First-principles data

Formula & Symmetry & System & experimental value & Method & Result \\
\hline
cubic LAO & - & - & a = 3.792 Å (cubic, cubic cell); LaAlO3 (pseudocubic perovskite, R-3c): density = 6.51 g/cm³ (single crystal, 298 K) & DFT (r2SCAN) & unit-cell parameter a 3.784 angstrom; ρ$_{calc}$ 6.556 g cm⁻³; mean nearest-neighbour (NN) spacing 2.049 angstrom; distance from aluminum to the closest atom in its first coordination shell 1.892 angstrom; maximum first-shell bond length around aluminum 1.892 angstrom \\
CdZnSSe & P3m1 & at 2 GPa & - & DFT (PBE) & unit-cell parameter a 4.055 angstrom; lattice constant c 13.47 angstrom; ρ$_{calc}$ 5.003 g cm⁻³; mean nearest-neighbour (NN) spacing 2.447 angstrom; distance from zinc to the closest atom in its first coordination shell 2.333 angstrom; maximum first-shell bond length around zinc 2.477 angstrom \\
Ca$_6$Mn$_5$O$_{15}$ & R32 & - & - & PBE+U & unit-cell parameter a 9.372 angstrom; lattice constant c 12.77 angstrom \\
TaTiC$_2$ & P4/mmm & at 15 gigapascals & - & DFT (PBEsol) & unit-cell parameter a 3.055 angstrom; lattice constant c 4.298 angstrom; ρ$_{calc}$ 10.47 g cm⁻³; mean nearest-neighbour (NN) spacing 2.149 angstrom; distance from titanium to the closest atom in its first coordination shell 2.149 angstrom; maximum first-shell bond length around titanium 2.160 angstrom \\